Na [Im-3m] (-2.25% biaxial strain in the (111) plane) was studied in GGA-PBEsol, where its N(E) within ~0.2 eV of EF equals 0.452 states/eV per atom, its average electron speed at the Fermi level equals 10.75 10⁵ m/s, its free-carrier plasma energy averaged over all directions equals 6.109 eV, its in-plane Drude plasma frequency equals 6.114 eV, its Drude plasma energy ħω_p along the c axis equals 6.100 eV and its product of resistivity and electron mean free path, averaged over directions equals 13.70 10⁻¹⁶ Ω m². In experiments on unstrained Na (Im-3m), the plasma energy is 5.91 eV (from optical plasma edge, core polarisation neglected). In experiments on unstrained Na (bcc, Im-3m), the plasma energy is 5.71 eV (optical). BaSi2 [P6/mmm] (+1% uniaxial strain along [11-20], other dimensions held) was studied in revTPSS, where its N(E) within ~0.2 eV of EF equals 0.582 states/eV per atom, its average electron speed at the Fermi level equals 5.634 10⁵ m/s, its total energy per atom referenced to zero strain equals 0.642 meV per atom and its uniaxial stress (tension positive) equals 0.741 GPa. Within AM05, La2FeZnO6 (lanthanum iron zinc oxide) [R-3] (at 15 GPa) is found to have a N(E) within ~0.2 eV of EF of 0.544 states/eV per atom, a spin polarization around the Fermi energy of -100 % and a maximum atom-resolved spin moment of 1.664 μB. Within LDA (VWN), PbWO3 (lead tungsten oxide) [Pm-3m] is found to have a N(E) within ~0.2 eV of EF of 0.411 states/eV per atom. RuB (ruthenium boride) [P-6m2] (+1% biaxial strain in the (10-10) plane) was studied in WC, where its N(E) within ~0.2 eV of EF equals 0.279 states/eV per atom and its average electron speed at the Fermi level equals 6.522 10⁵ m/s. NiAs-type AsTi [P63/mmc] (at 4 GPa) was studied in GGA-PBEsol, where its N(E) within ~0.2 eV of EF equals 0.775 states/eV per atom, its average electron speed at the Fermi level equals 3.117 10⁵ m/s, its free-carrier plasma energy averaged over all directions equals 3.522 eV, its in-plane Drude plasma frequency equals 3.099 eV, its Drude plasma energy ħω_p along the c axis equals 4.245 eV and its product of resistivity and electron mean free path, averaged over directions equals 12.89 10⁻¹⁶ Ω m². Within TM, Nb2CuCS2 [P3m1] is found to have a N(E) within ~0.2 eV of EF of 0.269 states/eV per atom. Within HSE06 hybrid DFT, intermetallic TaMoRu3Ir3 [P-6m2] is found to have a N(E) within ~0.2 eV of EF of 0.409 states/eV per atom. Within mBEEF, AsCo2SiY [I4mm] (on the lattice of YCo2SiP) is found to have a N(E) within ~0.2 eV of EF of 0.412 states/eV per atom, a spin polarization around the Fermi energy of 21.92 % and a maximum atom-resolved spin moment of 0.667 μB. AsSc2Se [P63/mmc] was studied in MN15-L, where its N(E) within ~0.2 eV of EF equals 0.456 states/eV per atom. intermetallic TiTa2W [P4/mmm] was studied in AM05, where its N(E) within ~0.2 eV of EF equals 1.428 states/eV per atom and its average electron speed at the Fermi level equals 3.970 10⁵ m/s. PtAg5 [P4/mmm] was studied in WC, where its N(E) within ~0.2 eV of EF equals 0.350 states/eV per atom. ordered Sn0.375Si0.125Ge0.5 [Amm2] was studied in LAK, where its N(E) within ~0.2 eV of EF equals 0.029 states/eV per atom. Within r²SCAN-L, intermetallic HfIrRhIn [I-4m2] is found to have a N(E) within ~0.2 eV of EF of 0.258 states/eV per atom and an average electron speed at the Fermi level of 7.413 10⁵ m/s. Within PBEsol+SOC, intermetallic Au2AgAl [P4/mmm] is found to have a N(E) within ~0.2 eV of EF of 0.271 states/eV per atom. Within HSE06 hybrid DFT, intermetallic Ca2Pt3Ag [R-3m] is found to have a N(E) within ~0.2 eV of EF of 0.423 states/eV per atom, a Hill shear modulus of 47.82 GPa, a VRH-averaged elastic modulus E of 126.1 GPa, an elastic stiffness constant C11 of 200.0 GPa, an elastic stiffness constant C12 of 83.55 GPa and an elastic stiffness constant C13 of 75.30 GPa. Within r2SCAN meta-GGA, intermetallic Cu5ZnAl2 [Cmmm] is found to have a N(E) within ~0.2 eV of EF of 0.199 states/eV per atom. intermetallic AgIn2Sn [P4mm] was studied in SCAN, where its N(E) within ~0.2 eV of EF equals 0.362 states/eV per atom. Within DFT-LDA, ZrTaSi (zirconium tantalum silicide) [I4/mmm] is found to have a N(E) within ~0.2 eV of EF of 0.482 states/eV per atom. intermetallic W2RuNi [Pmm2] (+2% uniaxial strain along [001], other dimensions held) was studied in r2SCAN meta-GGA (remark: doubtful: the average over energy may be far from the value at the Fermi level itself, and can even change the other way), where its N(E) within ~0.2 eV of EF equals 0.912 states/eV per atom. Within vdW-DF-cx, KMnSe2 (potassium manganese selenide) [I-4m2] is found to have a N(E) within ~0.2 eV of EF of 0.419 states/eV per atom, an average electron speed at the Fermi level of 3.322 10⁵ m/s, a spin polarization around the Fermi energy of 100 % and a maximum atom-resolved spin moment of 3.763 μB. Within PBEsol+SOC, intermetallic VNiIrPt [Pmmm] is found to have a N(E) within ~0.2 eV of EF of 1.089 states/eV per atom, a maximum atom-resolved spin moment of 0.438 μB and a maximum magnitude of the site-projected orbital moment of 0.019 μB. Within GGA-PBEsol, intermetallic Mo2Al3 [C2/m] is found to have a N(E) within ~0.2 eV of EF of 0.654 states/eV per atom, a Hill shear modulus of 70.76 GPa, a VRH-averaged elastic modulus E of 186.0 GPa, a free-carrier plasma energy averaged over all directions of 3.593 eV, a product of resistivity and electron mean free path, averaged over directions of 13.81 10⁻¹⁶ Ω m² and a Poisson's ratio (Voigt–Reuss–Hill average) of 0.314. Within GGA-PBEsol, intermetallic Zr2Co [I4/mmm] (on the lattice of Ti2Co) is found to have a N(E) within ~0.2 eV of EF of 0.860 states/eV per atom and an average electron speed at the Fermi level of 3.760 10⁵ m/s.